According to r2SCAN+rVV10//rev-vdW-DF2, SiHN(CH$_3$)$_2$ on Ru/Si-terminated RuSi(110) (CsCl prototype) (remark: the same calculation in rev-vdW-DF2 missed its lab check) has a formation energy referenced to gas-phase CH$_4$, NH$_3$, SiH$_4$ and H$_2$ of 0.28 eV.
At the HSE06-D3//r2SCAN+rVV10 level, SiCl$_4$ on amorphous InGaZnO$_4$ with 6.9 OH/nm² (coverage 0.86 per nm², reacted: split into SiCl3 (on O) and Cl (on Ga), 1 Si-Cl bond opened) (remark: not checked against measurements; one small patch, and a learned potential made the glass; the surface is metastable, as it has a lower form; other products may be lower) shows an adsorption energy with surface reaction, referenced to the gas-phase molecule (exothermic negative) of -2.51 eV.